Calculated properties

According to r²SCAN, Ti2Mn2RhIrGe2 (space group P-4m2) has a zz component of the Ge electric-field-gradient tensor in its principal axis system of 0.33 ×10²¹ V/m², a Ge-site field-gradient asymmetry parameter of 0.99, a size of the Ge NMR quadrupolar coupling C$_Q$ of 1.57 MHz and a highest ν$_{NQR}$(Ge) of 0.239 MHz.

According to r²SCAN, Cu1 Ga1 Mn1 (space group P$\bar{6}$2m) has a zz component of the Mn electric-field-gradient tensor in its principal axis system of -2.21 ×10²¹ V/m², a Mn-site field-gradient asymmetry parameter of 0.28, a size of the Mn NMR quadrupolar coupling C$_Q$ of 17.7 MHz, a highest ν$_{NQR}$(Mn) of 5.22 MHz, a zz component of the Ga electric-field-gradient tensor in its principal axis system of 6.07 ×10²¹ V/m² and a Ga-site field-gradient asymmetry parameter of 0.07.